DFT results

Si3N4 on polar-face GaN, N vacancy (charge +3; 6.0 Å into the GaN from the interface at the N face (000-1) of GaN; nearest its centre are Ga at 2.4 Å, Ga at 2.4 Å and Ga at 2.4 Å) in a stack by PBEsol on HSE06 geometries (remark: atoms' shifts narrowly missed their lab check; one small model of the interface) => defect-induced initial-state Ga 2p binding-energy shift averaged over 4 atoms 2.4 Å from the defect center 1.92 eV, mean initial-state N 1s core-level shift (CLS) in binding energy due to the defect for 10 atoms at 3.2 Å from its centre (lower in value of 2 inequivalent sets there) 1.29 eV, defect-induced initial-state N 1s binding-energy shift for one atom 3.2 Å from the defect center (higher-valued of 2 site types at that distance) 1.33 eV, defect-induced initial-state Ga 2p core-level shift for one atom 3.2 Å from the defect center 1.16 eV, defect-induced initial-state N 1s core-level shift for one atom 3.3 Å from the defect center 1.26 eV
SiO2 on the polar faces of GaN, Ga dangling bond (backed by three N) with added Cl (charge 0; 0.1 Å into the amorphous SiO2 from the interface at the Ga face (0001) of GaN; nearest its centre are Cl at 1.2 Å, Ga at 1.2 Å and N at 2.1 Å) in a stack by PBEsol on HSE06 geometries (remark: atoms' shifts narrowly missed their lab check; one small model of the interface) => defect-induced initial-state Ga 2p core-level shift for one atom 3.8 Å from the defect center 0.14 eV, defect-induced initial-state O 1s core-level shift for one atom 3.9 Å from the defect center -0.26 eV, initial-state contribution to the defect-induced Ga 2p binding-energy shift ΔE_B of an individual atom 3.9 Å from the defect center (algebraically lower of 2 distinct shifts at that distance) 0.04 eV, defect-induced initial-state Ga 2p binding-energy shift for one atom 3.9 Å from the defect center (higher-valued of 2 site types at that distance) 0.10 eV, defect-induced initial-state N 1s core-level shift for one atom 4.2 Å from the defect center 0.15 eV, defect-induced initial-state Ga 2p core-level shift for one atom 4.3 Å from the defect center 0.27 eV
Al2O3/GaN(0001), Ga vacancy (charge +3; 6.1 Å into the GaN from the interface at the Ga face (0001) of GaN; nearest its centre are N at 0.2 Å, N at 1.6 Å and N at 1.6 Å) in a stack by PBEsol on HSE06 geometries (remark: atoms' shifts narrowly missed their lab check; one small model of the interface; the glass has partly ordered; atoms move off their sites) => initial-state Ga 2p binding-energy shift caused by the defect (mean over 2 atoms 3.1 Å from the defect's centre, the highest in value of 3 sorts there) 1.14 eV, mean initial-state Ga 2p core-level shift (CLS) in binding energy due to the defect for 2 atoms at 3.2 Å from its centre (lower in value of 2 inequivalent sets there) 0.84 eV, defect-induced initial-state Ga 2p binding-energy shift for one atom 3.2 Å from the defect center (higher-valued of 2 site types at that distance) 0.93 eV, defect-induced initial-state N 1s core-level shift for one atom 3.2 Å from the defect center 0.62 eV, defect-induced initial-state Ga 2p binding-energy shift averaged over 2 atoms 3.5 Å from the defect center 1.68 eV, defect-induced initial-state N 1s core-level shift for one atom 3.7 Å from the defect center 1.18 eV
pseudomorphic Al0.25Ga0.75N on GaN(0001), N vacancy (charge 0; spin moment 1 μB; 4.2 Å into the GaN from the interface at the Ga face (0001) of GaN; nearest its centre are Ga at 1.9 Å, Ga at 1.9 Å and Ga at 1.9 Å) in a stack by PBEsol on HSE06 geometries (remark: atoms' shifts narrowly missed their lab check; one small model of the interface; the alloy is an ordered stand-in) => defect-induced initial-state Ga 2p binding-energy shift averaged over 4 atoms 1.9 Å from the defect center 0.34 eV, defect-induced initial-state N 1s binding-energy shift averaged over 5 atoms 3.1 Å from the defect center 0.14 eV, defect-induced initial-state N 1s binding-energy shift averaged over 6 atoms 3.2 Å from the defect center 0.01 eV, defect-induced initial-state Ga 2p core-level shift for one atom 3.2 Å from the defect center -0.02 eV, defect-induced initial-state N 1s core-level shift for one atom 3.3 Å from the defect center -0.04 eV